Calculated properties

compound, space group, case, method, remark, γ_surf [J/m^2]
Ag3Al2Cu, "P4mm, no. 99", "(110) surface, 6.4 Å slab", PET-OMAD-S (machine-learned potential), -, 1.13
Hf4GeSi, P4/mcc, "(101) surface, 6.1 Å film", PBEsol, -, 2.29
FeInTi2, "P4/mmm, no. 123", "(110) surface, 6.1 Å slab", r2SCAN, -, 1.64
vacancy-ordered double perovskite rubidium hexabromopalladate, "Fm-3m, no. 225", "(110) surface, 7.3 Å slab", CHGNet 0.3.0+D3(BJ) (machine-learned potential), -, 0.24
AlHf2N MAX phase, "P63/mmc, no. 194", "(10-10) surface, 13.7 Å slab", r2SCAN+SOC, doubtful: it includes the strain energy of another functional's geometry, 2.56
HgGa4P4Se, R3m, "(11-20) surface, 7.8 Å film", r2SCAN+SOC, doubtful: it includes the strain energy of another functional's geometry, 0.67
BaZnO2 (barium zincate), "Pnma, no. 62", "(100) surface, 11.9 Å slab", PBEsol+D3(BJ), doubtful: it includes the strain energy of another functional's geometry, 1.56
Ni2Se3, "R-3c, no. 167", "(0001) surface, 7.8 Å slab", PET-OMat-S (machine-learned potential), -, 0.13
GeK2MgS4, "I-42m, no. 121", "(100) surface, 11.4 Å slab", LDA, doubtful: it includes the strain energy of another functional's geometry, 0.34
Au5Cu4, "I4/mmm, no. 139", "(001) surface, 5.5 Å slab", PBEsol, -, 1.44
AuGeP2, I-42d, "(110) surface, 9.8 Å film", r2SCAN, -, 0.61
Ca2Y2Au3, R-3m, "(10-11) surface, 8.5 Å film", PET-MAD-S 1.6 (machine-learned potential), -, 0.86
Ag2Cr2MnS6, "C2/m, no. 12", "(010) surface, 10.2 Å slab", r2SCAN, -, 0.69
BiPd8Pt2, "C2/m, no. 12", "(100) surface, 20.7 Å slab", LDA, doubtful: it includes the strain energy of another functional's geometry, 2.56
PbTe, P63/mmc, "(11-20) surface, 6.7 Å film", PBEsol, -, 0.46
Mo4NbTa2Ti, "R-3m, no. 166", "(11-20) surface, 11.3 Å slab", LDA, doubtful: it includes the strain energy of another functional's geometry, 3.03
PoTi, "P63/mmc, no. 194", "(11-20) surface, 9.3 Å slab", rev-vdW-DF2, doubtful: it includes the strain energy of another functional's geometry, 0.82
CoH6LaSr, "F-43m, no. 216", "(110) surface, 7.7 Å slab", rMS-RPBEl, doubtful: it includes the strain energy of another functional's geometry, 0.64
RuGeSi, P4/nmm, "(100) surface, 10.2 Å film", HSE06, doubtful: it includes the strain energy of another functional's geometry, 1.38
Cu2NiSc3, "Cmmm, no. 65", "(010) surface, 6.7 Å slab", r2SCAN+rVV10, -, 1.61
Al3RhRu2, "P4/mmm, no. 123", "(110) surface, 4.2 Å slab", HSE06, doubtful: it includes the strain energy of another functional's geometry, 2.56
ScV2, "I4/mmm, no. 139", "(110) surface, 9.0 Å slab", r2SCAN, -, 2.08
Hf2ZnIn, P4/mmm, "(110) surface, 8.5 Å film", LDA, -, 1.72
AsBBaIr2, "I4mm, no. 107", "(100) surface, 11.9 Å slab", r2SCAN, -, 1.24